{"formula": "(Mg, Sb) co-doped rutile TiO₂ with 4 Mg and 8 Sb on Ti sites in 12 formula units", "case": "lowest-energy configuration found, relaxed to zero stress, space group P42/mnm", "xc": "DFT-PBEsol", "remark": "not checked against measurements", "wavenumber of the lowest-lying optic mode at the Brillouin-zone centre (36-atom cell, no LO–TO splitting) [cm⁻¹]": 97, "Gamma-point frequency of the top optical branch (36-atom cell, nonanalytic term omitted) [cm⁻¹]": 760}
{"formula": "anatase-type TiO₂ with Ti-site co-doping by 2 In and 1 Mo per 16 formula units", "case": "energetically preferred among sampled configurations, mechanically free, C2 structure", "xc": "DFT-PBEsol", "remark": "not checked against measurements", "wavenumber of the lowest-lying optic mode at the Brillouin-zone centre (48-atom cell, no LO–TO splitting) [cm⁻¹]": 49, "Gamma-point frequency of the top optical branch (48-atom cell, nonanalytic term omitted) [cm⁻¹]": 846}